With r2SCAN meta-GGA, we obtain for the 193Ir Mössbauer spectrum of PaIr3 (Pm-3m) a Mössbauer quadrupole splitting of iridium of -1.35 mm/s, a principal EFG component Vzz at the Ir site of -8.76 ×10²¹ V/m² and a (Vxx − Vyy)/Vzz at the Ir site of 0.00.
With r²SCAN with HSE06 band edges, we obtain for Al-site vanadium in Al₇BN₈ (Cm) (Wyck. 4b, frac. coords. 0.34 0.24 0.17) a (+1/+2) double donor level above the valence band of 2.36 eV, a (+1/+2) double donor level below the conduction band of 2.72 eV, a (0/+1) donor level above the valence band of 2.65 eV and a donor ionization energy (0/+1) of 2.44 eV.